Calculated properties

1. Ag3PbF7 in Cm: r2SCAN CB effective mass m_e* at 10° from the a* direction 0.46 m_0, m_e* along b 0.52 m_0, effective electron mass at 10° to the c direction 0.61 m_0
2. orthorhombic LiPdRhO₄ (lithium palladium rhodium oxide) in Imma, orthorhombic: r2SCAN effective electron mass in the c direction 0.50 m_0, m_e* along b 0.80 m_0, electron effective mass along a 0.96 m_0
3. hexagonal PbAs₂O₆ in P6₃/mcm, hexagonal: r2SCAN ab-plane effective electron mass 0.37 m_0, effective electron mass in the c direction 0.43 m_0
4. C16H15N5O in P-1: r2SCAN+rVV10 electron effective mass m_e* (3° off the b-axis) 7.7 m_0, effective mass of electrons at an angle of 2° to the crystallographic a axis 37 m_0
5. Li2MgMnBr6 in R3: r2SCAN+U ab-plane effective electron mass 3.4 m_0, effective electron mass in the c direction 5.8 m_0
6. monoclinic C₁₄H₂₁NO in P2₁, monoclinic: r2SCAN+rVV10 m_e* along b 33 m_0, effective mass of electrons at an angle of 15° to the crystallographic a axis 49 m_0
7. Li2MnCrO4 in C2/c: r2SCAN+U m_e* along b 2.4 m_0, electron effective mass along a 2.9 m_0, effective electron mass along c* 9.7 m_0
8. orthorhombic Li₂Ti₂(PO₄)₃ in Pbcn, orthorhombic: r2SCAN+U effective electron mass in the c direction 8.3 m_0, m_e* along b 14 m_0, electron effective mass along a 28 m_0
9. triclinic C₁₀H₁₀N₂O in P-1, triclinic: r2SCAN+rVV10 effective mass of electrons at an angle of 4° to the crystallographic a axis 2.1 m_0, effective mass m_n* for electrons 17° away from [111] 13 m_0, effective mass m_n* for electrons 9° away from [01−1] 22 m_0
10. rhombohedral PbGeO₃ in R-3, rhombohedral: r2SCAN ab-plane effective electron mass 0.68 m_0, effective electron mass in the c direction 0.52 m_0
11. trigonal PbGaIO₆ in P312, trigonal: r2SCAN ab-plane effective electron mass 0.57 m_0, effective electron mass in the c direction 0.52 m_0
12. monoclinic AgAuO₂ (silver gold oxide) in P2₁/c, monoclinic: r2SCAN effective mass m_n* for electrons 9° away from [10−1] 0.36 m_0, effective mass m_n* for electrons 7° away from [101] 0.98 m_0, m_e* along b 2.7 m_0